Simulation summary

1. amorphous multicomponent oxide with In, Ga and Zn cations in a mole ratio of 3:2:1, O atom (of those within 4 Å) whose 1s level changes most at an O vacancy (charge +2): LAK on r²SCAN geometries (remark: such values missed their lab check; a learned potential made the glass; some sites include a lasting rearrangement of the glass) size of the quadrupole coupling C_Q of ¹⁷O (mean over 8 sites) 3.69 MHz, size of the quadrupole coupling C_Q of ¹⁷O (lowest of 8 sites) 1.91 MHz, size of the quadrupole coupling C_Q of ¹⁷O (highest of 8 sites) 5.08 MHz, scatter (1σ) of the size of the quadrupole coupling C_Q of ¹⁷O (over 8 sites) 1.17 MHz
2. amorphous In-Zn oxide (In:Zn = 1:1), O atom (of those within 4 Å) whose 1s level changes most at an O vacancy holding one H (charge +1): HSE06 on r²SCAN geometries (remark: such values missed their lab check; a learned potential made the glass; some sites include a lasting rearrangement of the glass) size of the quadrupole coupling C_Q of ¹⁷O (mean over 12 sites) 3.41 MHz, size of the quadrupole coupling C_Q of ¹⁷O (lowest of 12 sites) 1.73 MHz, size of the quadrupole coupling C_Q of ¹⁷O (highest of 12 sites) 5.63 MHz, scatter (1σ) of the size of the quadrupole coupling C_Q of ¹⁷O (over 12 sites) 1.14 MHz, size of the quadrupole coupling C_Q of ¹⁷O (mean over the 4 sites where it's bonded to 2 In and 2 Zn) 3.16 MHz, size of the quadrupole coupling C_Q of ¹⁷O (mean over the 4 sites where it's bonded to 3 In and 1 Zn) 2.99 MHz